Ag2TeO4 (C2/c)
functional: DFT-r2SCAN
hole mass (along b): 4.0 m_e
hole mass (at 24° from [10−1]): 4.5 m_e
hole mass (along [101]): 11 m_e

CaPb2P2 (P63/mmc)
functional: r²SCAN+rVV10
hole mass (in the ab plane): 0.52 m_e
hole mass (along c): 0.12 m_e